{"formula": "GeSe", "case": "isolated sheet, uniaxial strain εxx = +1.5%, x ∥ shortest lattice vector", "xc": "HSE06@PBE", "ionization potential [eV]": 4.51}
{"formula": "ordered Hf0.5Zr0.5Se2", "case": "isolated sheet, uniaxial strain εyy = -1.2%, y in-plane and ⊥ shortest lattice vector", "xc": "DFT (PBE)", "ionization potential [eV]": 5.36}
{"formula": "ZrSn3S8", "case": "sheet", "xc": "DFT (PBE)", "ionization potential [eV]": 6.64}
{"formula": "SnPtSe4", "case": "sheet, on the lattice of SnPtS4", "xc": "hybrid DFT (HSE06)", "ionization potential [eV]": 5.75}
{"formula": "SnS2", "case": "isolated sheet, in-plane strain: +4.5%, biaxial", "xc": "rSCAN", "ionization potential [eV]": 7.33}
{"formula": "Bi3AsSe3Te3", "case": "isolated sheet", "xc": "DFT-LDA", "remark": "doubtful", "ionization potential [eV]": 5.64}
{"formula": "GaS", "case": "isolated sheet, in-plane strain: +1.2%, biaxial", "xc": "HSE06@PBE", "ionization potential [eV]": 6.66}
{"formula": "GaTe", "case": "isolated sheet", "xc": "MS2", "ionization potential [eV]": 5.50}
{"formula": "ScBiSe2Te", "case": "isolated sheet", "xc": "PW91", "remark": "doubtful", "ionization potential [eV]": 4.98}
{"formula": "CaI2", "case": "isolated sheet", "xc": "DFT (PBEsol)", "ionization potential [eV]": 6.66}
{"formula": "W2Te3S", "case": "sheet", "xc": "rVV10", "remark": "doubtful", "ionization potential [eV]": 5.19}
{"formula": "CdTiCl6", "case": "isolated sheet, in-plane strain: +0.8%, biaxial", "xc": "DFT (PBEsol)", "ionization potential [eV]": 7.78}